ωB97M-V//r2SCAN+rVV10 with a CCSD(T) cluster correction run on OH-covered SiO2 (101) surface (α-cristobalite model) with 4.9 (Si-O)3Si-OH groups per nm², etch step (*O)2SiF2 + HF(g) + H2O(g) → (*O)SiF3 + *OH + H2O(g) (HF breaking the Si-O back bond, with H2O as the proton's relay; once the site has reacted with 1 HF), simulation cell with a 1.63 nm² cross-section parallel to the surface (remark: r2SCAN+rVV10 missed its lab check on barriers; the saddle may be that of another motion) finished: intrinsic activation energy (relative to the adsorbed reactant) = 0.96 eV, ETS relative to the separated reactants = -0.13 eV, transition-state energy relative to the adsorbed products = 0.76 eV